Calculated properties

With vdW-DF2, we obtain for BiSb3Te6 (No. 8) an energy of mixing from Sb2Te3 and Bi2Te3 in the P-3m1 structure of 0.2 meV/atom.